DFT results

| Compound | Space group | Case | Method | E_vac − E_F [eV] |
|---|---|---|---|---|
| Pt₄MoW | P4/mmm | (110) surface, 3.9 Å thick | r²SCAN | 5.06 |
| Cu₆ZrHf | R3̄ | (112̄0) surface, 11.1 Å thick | HSE06 | 4.62 |
| TiNbSb | P4/nmm | (100) surface, 8.8 Å film | r²SCAN | 3.76 |
| Ba9In4 | I4/m | (101) surface, 16.2 Å film | r2SCAN+SOC | 2.23 |